Computed values

Ga5La5Rh2 (space group C2/m)
functional: r2SCAN meta-GGA
nearest-neighbour Rh–Ga distance: 2.56 Å
nearest-neighbour La–Rh distance: 2.59 Å
dNN(Ga–Ga): 2.73 Å
nearest-neighbour La–Ga distance: 3.06 Å

LaPRh3 (space group I4mm)
functional: r2SCAN meta-GGA
density of electronic states at εF: 0.50 per eV per atom

Ca2K3O6W (space group C2/m)
functional: HSE06 hybrid DFT
calculated energy band gap: 1.75 eV

titanium (space group Fmmm)
functional: r2SCAN meta-GGA
dNN(Ti–Ti): 2.75 Å

Cr8Cu3S16Sn (space group R3m)
functional: r2SCAN meta-GGA
density of electronic states at εF: 0.25 per eV per atom

P2Pd7Sn (space group I4/mmm)
functional: r2SCAN meta-GGA
number of electrons in occupied 4d states per Pd atom: 9.2
band center ε_4d − EF of occupied Pd states: -3.56 eV
number of electrons in occupied 5s states per Sn atom: 1.4
band center ε_5s − EF of occupied Sn states: -8.09 eV
number of electrons in occupied 5p states per Sn atom: 2.6
band center ε_5p − EF of occupied Sn states: -4.22 eV

Cu2Mg3O14Si4 (space group C2/c)
functional: r²SCAN+SOC
hole-band spin splitting: 0.00 meV
linear-in-k valence-band spin-splitting parameter: 0.00 eV Å
spin-splitting energy ΔE (CB): 0.00 meV
conduction-band spin-splitting constant α: 0.00 eV Å

BaF4OTi (space group Pbcm)
functional: r2SCAN meta-GGA
splitting of the top two valence bands: 0.00 eV

In2Mg5Sn (space group Immm)
functional: r2SCAN meta-GGA
bandwidth of hyperbolic dispersion: 0.00 eV
average interband ε₂ between 800 and 2500 nm: 48

MoRh5In4 (space group P4/mmm)
functional: r2SCAN meta-GGA
Mo 4d partial density of states at the Fermi level per eV per Mo atom: 1.18
Rh 4d partial density of states at the Fermi level per eV per Rh atom: 0.46
In 5s partial density of states at the Fermi level per eV per In atom: 0.026
In 5p partial density of states at the Fermi level per eV per In atom: 0.16

Cu2Si2Tm (space group I4/mmm)
functional: r2SCAN meta-GGA
density of electronic states at εF: 0.21 per eV per atom

B4NbY (space group Immm)
functional: r2SCAN meta-GGA
plasma frequency: 4.08 eV
rms band velocity at the Fermi level: 7.08 ×10⁵ m/s
interconnect figure of merit ρλ: 21.9 ×10⁻¹⁶ Ω m²
lowest Drude plasma frequency: 4.04 eV
maximum Drude plasma frequency: 4.12 eV
ρ0λ along the best axis: 20.9 ×10⁻¹⁶ Ω m²

Pd4Pt4Zn (space group I4/mmm)
functional: r2SCAN meta-GGA
interband ε2 at 3 eV: 11
interband ε2 at 5 eV: 4.9

InSn3 (space group I4/mmm)
functional: r2SCAN meta-GGA
density of electronic states at εF: 0.42 per eV per atom

B5Be6CsNa2O15 (space group C2)
functional: r2SCAN meta-GGA
rigidity modulus: 41.8 GPa
E-modulus: 111 GPa
Poisson's ratio σ: 0.33
calculated density: 2.70 g cm⁻³
incompressibility K: 107 GPa
universal anisotropy: 7.3

thorium tetraboride (space group P4/mbm)
functional: r2SCAN meta-GGA
calculated energy band gap: 0.00 eV

Al4CaGdNi2 (space group Amm2), 155Gd Mössbauer spectrum
functional: r2SCAN meta-GGA
Gd isomer shift relative to the SmPd3 source: 0.38 mm/s
quadrupole coupling eQV_zz at the Gd site: 6.95 mm/s
Vzz(Gd): 15.8 ×10²¹ V/m²
(Vxx − Vyy)/Vzz at the Gd site: 0.93

cubic ruthenium(VIII) oxide
functional: HSE06 hybrid DFT
calculated direct gap Eg^dir: 3.56 eV
calculated band-gap energy (incl. SOC): 3.55 eV

Zr2Ni2Ga (space group P4/mbm)
functional: r2SCAN meta-GGA
Zr 4d partial density of states at the Fermi level per eV per Zr atom: 0.72
Ni 3d partial density of states at the Fermi level per eV per Ni atom: 0.33
Ga 4s partial density of states at the Fermi level per eV per Ga atom: 0.020
Ga 4p partial density of states at the Fermi level per eV per Ga atom: 0.35

CsF5PdZn (space group Imma)
functional: r2SCAN meta-GGA
electron density-of-states effective mass: 2.8 mₑ
electron effective density of states (Nc) at room temperature: 1.2e+20 cm^-3
gap to the next-higher conduction band: 0.25 eV
effective hole mass: 1.3 mₑ
mdh*: 2.8 mₑ
effective density of states for holes at room temperature: 1.2e+20 cm^-3

F6KRbTc (space group P-31c)
functional: r2SCAN meta-GGA
average QTAIM charge of Rb: 0.93 e
average QTAIM charge of K: 0.92 e
average QTAIM charge of Tc: 2.40 e
average QTAIM charge of F: -0.71 e

D019 YMg3 (space group P63/mmc)
functional: r2SCAN meta-GGA
CIELAB lightness L*: 84
CIELAB a*: 1
b* coordinate in CIELAB colour space: 8
C* (CIELAB color): 8

C15 GdMg2
functional: r2SCAN meta-GGA
density of electronic states at εF: 0.74 per eV per atom

Hf2MgN6Zr3 (space group C2/m)
functional: r2SCAN meta-GGA
ε′(633 nm): -9.8
imaginary part of the dielectric constant at a wavelength of 633 nm: 4.1